Simulation summary

ScBr₃_ads + Al_ads → ScBr₂_ads + AlBr_ads on (Al,Sc)-terminated Al₃Sc(111); harmonic transition-state theory on r2SCAN+rVV10//rev-vdW-DF2 (remark: the same calculation in rev-vdW-DF2 missed its lab check on barriers); base-10 logarithm of the per-site forward rate constant in s⁻¹ at 200 °C and unit coverages 2.4; base-10 logarithm of the per-site forward rate constant in s⁻¹ at 300 °C and unit coverages 4.1; base-10 logarithm of the per-site forward rate constant in s⁻¹ at 400 °C and unit coverages 5.4; log10(k_rev/s⁻¹) at 300 °C, per site at unit coverages 10.7
MeCp adsorbed on Rh(211); RPBE//rev-vdW-DF2 (remark: the same calculation in rev-vdW-DF2 missed its lab check); E_form using CH₄ gas and H₂ gas as references 5.96 eV
β-silicon nitride, Ge incorporated on the N sublattice (Ge_N), charge +1, on the N site with 3 Si at 1.73 Å, atom: N with 3 Si at 1.85 Å and 1 Ge at 2.16 Å, 2.2 Å from the defect; HSE06 ΔSCF on r2SCAN geometries (remark: such values missed their lab check); N 1s core-level shift relative to the same site in the perfect crystal 1.85 eV; ΔE_B(N 1s) relative to the perfect-crystal N site average 1.55 eV
D019 Mg₀.₇₅Cd₀.₂₅, r²SCAN geometry; DFT-PBEsol; ρ₀λ product along a (constant mean free path approximation) 12.7 ×10⁻¹⁶ Ω m²; ρ₀λ product along c (constant mean free path approximation) 14.0 ×10⁻¹⁶ Ω m²; ρ·λ (constant-MFP model, with ρ taken as 3/Tr σ) 13.1 ×10⁻¹⁶ Ω m²
amorphous oxide with a metal composition of In:Ga:Zn = 1:1:2, O atom (of a hydroxyl; neighbours Ga at 1.94 Å (which has 4 O), Zn at 2.05 Å (4 O), Zn at 2.21 Å (5 O); H at 0.998 Å; 1.0 Å from the defect) at interstitial H (charge +1; as a hydroxyl; nearest metals Ga at 2.4 Å, Zn at 2.5 Å, Zn at 2.6 Å, Zn at 2.8 Å and Ga at 2.9 Å); DFT (r2SCAN) (remark: not checked against measurements; a learned potential made the glass; without the cell's charged background, about 0.2 eV higher per unit of positive charge; with the core hole its sign may differ); O 1s binding energy shift in the initial-state approximation, relative to the O mean in the pristine film 1.29 eV; initial-state ΔBE(O 1s) vs. the same atom without the defect 1.71 eV
monoclinic ZrO2 (space group P21/c), Pd on Zr's site; DD-RSH-CAM (remark: less sure for a partly filled d or f shell); transition level ε(0/−1) measured from the VBM 2.56 eV; transition level ε(0/−1) measured down from the CBM 3.73 eV; transition level ε(−1/−2) measured from the VBM 2.92 eV; transition level ε(−1/−2) measured down from the CBM 3.36 eV; transition level ε(−2/−3) measured from the VBM 4.67 eV; transition level ε(−2/−3) measured down from the CBM 1.62 eV
bare Ru(0001), reaction HfI4 → HfI3* + I* at a full inhibitor layer of acetic acid (bound by AcOH → C2H3O2* + ½ H2; 7.6 per nm²), less one molecule per cell,, 1.57 nm² cell, gas at 10 Pa; transition-state theory on rev-vdW-DF2//r2SCAN+rVV10 (remark: not checked against measurements; from a constrained structure, not a true saddle; the top may be a constrained point on the way into the layer; with estimated vibrations); log10 of net reaction events per site per second at 150 °C, disregarding competing reactions -5.9; log10 of net reaction events per site per second at 250 °C, disregarding competing reactions -4.9; log10 of net reaction events per site per second at 350 °C, disregarding competing reactions -4.2
vapor-phase ligand metathesis of NbF₅ with Si₂H₆ giving NbHF₄ and SiH₃SiH₂F; ωB97X-D3(BJ); length of the reacting Nb–F bond in the first reactant 1.87 Å; Nb–F Mayer bond order in the first reactant (reacting bond) 0.93; atomic charge of Nb in the first reactant from Hirshfeld population analysis 1.16 e; length of the reacting Si–H bond in the second reactant 1.49 Å; Mayer bond order of the reacting Si-H bond in the second reactant 0.95; reaction-site Si charge in the second reactant from Hirshfeld population analysis 0.2 e